Calculated properties

| Compound | Space group | System | Functional | Remark | Valence band maximum below the vacuum level [eV] |
|---|---|---|---|---|---|
| Ti$_2$Cu$_2$Nd$_2$Ba$_2$O$_{11}$(101) surface | P4/mmm | outermost layer half a plane of Nd, subsurface CuO$_2$, from the bulk band edges | r2SCAN | 4f levels left out | 4.27 |
| Cu2In2SeS3 | C2 | (20-1) surface, ending in S over In, from the bulk band edges | HSE06 | - | 5.93 |
| SbO$_5$As(010) surface | P2$_1$2$_1$2$_1$ | outermost layer O, subsurface OAs, half a plane of O, O, Sb, O and O, from the bulk band edges | HSE06 | - | 12.81 |
| DyTlTe$_2$(10$\bar{1}$4) surface | R$\bar{3}$m | outermost layer Te, subsurface TlDy, from the bulk band edges | HSE06 | 4f levels left out | 4.06 |